At the HSE06 ΔSCF on r²SCAN+rVV10 geometries level, a surface Ga atom (bonded to 3 O, and to C of the adsorbate; 1.1 Å below the adsorbate-free surface's top heavy atom) beside intact adsorbed C2H4 on OH-terminated amorphous InGaZnO4 (6.9 OH nm⁻²) (at a coverage of 0.86/nm²) (remark: its lab check passed, but had no case like this; one small patch, and a learned potential made the glass; the surface is metastable, as it has a lower form; a bond of the surface opens) shows a ΔBE(Ga 2p3/2) vs. the substrate peak of 0.01 eV.